First-principles data

BEEF-vdW on rescaled rev-vdW-DF2 geometries predicts that interstitially dissolved subsurface C in TiN(100) (most stable subsurface site at depths of 2.15 to 4.3 Å, 1.4 C per nm²) (remark: the same calculation in rev-vdW-DF2 missed its lab check on pure metals; a host atom moved far off its site) has an E_abs (C reference: CH4(g) − 2 H2(g), exothermic if < 0) of 5.90 eV.